[PBEsol ΔSCF on r2SCAN+rVV10 geometries] Ru(0001)-p(2×2)-O (θ = 1/4, hcp sites), Cl atom (in Cl3Ti; bonded to Ti) of reacted TiCl4 (split into Cl3Ti (on O and Ru) and Cl (on Ru)), at a coverage of 0.99/nm² (remark: not checked against measurements; other products may be lower): core-level Cl 2p3/2 binding-energy shift (relative to Cl bonded to Ti in gaseous TiCl4, after adding the adsorbate-free surface's work function) = -2.59 eV